When a tin–gallium defect pair (SnSi–GaSi) in diamond cubic silicon (Fd-3m, no. 227) (charge 0, spin 1/2, about C3v symmetry, nucleus: Si with 4 Si at 2.35 to 2.36 Å, 5.94 Å from the atom with the most spin, mean of 3 alike) is calculated with DD-PBE0 on HSE06 geometries (remark: probably depends on the cell's size; the isotropic part lacks core polarization), the Si-29 contact hyperfine constant is -2.54 MHz and the anisotropic ²⁹Si hyperfine constant b (A∥ = a + 2b) is -1.68 MHz.

We ran r2SCAN on silicon dioxide (P3_121, no. 152) (α-quartz structure, in compression along [10-10], other stresses relaxed) and found that its stored elastic energy at 23% strain in compression is 240.8 meV atom⁻¹ and its stored elastic energy at 24% strain in compression is 263.5 meV atom⁻¹.

We ran transition-state theory on optB88-vdW//r2SCAN+rVV10 on the reaction MoCl5 → MoCl4* + Cl* at a full inhibitor layer of trimethoxy(phenyl)silane (bound by SiPh(OMe)3 → SiC8H11O2* + CH3O*; 1.1 per nm²), less one molecule per cell, on pristine TiN(100) (1.78 nm² cell, gas at 10 Pa) (remark: not checked against measurements; with estimated vibrations) and found that its activation energy of the reaction from the adsorbed state, from the local Arrhenius slope at 400 °C is 0.80 eV, its log10 of the rate constant from the adsorbed state in s⁻¹ at 400 °C is 7.2, its base-10 logarithm of the reverse rate coefficient in s⁻¹ at 400 °C is 5.2 and its log10 of the forward rate per site in s⁻¹ at 400 °C, ignoring the reverse reaction is 4.1.

When AlMeCl2 adsorbed on bare Mo(110) (coverage 0.89 per nm², reacted: split into AlCH3 (on Mo) and 2 × Cl (on Mo), 2 Al-Cl bonds opened) is calculated with vdW-DF2 (remark: the same calculation in r2SCAN+rVV10 missed its lab check; counts from the monomer, though the vapour can be largely dimers; other products may be lower), the adsorption energy with surface reaction, referenced to the gas-phase molecule (exothermic negative) is -2.31 eV.